Calculated properties

Compound  System  Method  Remark  Alloy formation energy referenced to the corresponding BiSbSeTe2 and BiSbSTe2 sheets [meV/atom]
Bi2Sb2SeSTe4  sheet  HSEsol  doubtful: it includes the strain energy of another functional's geometry  -0.110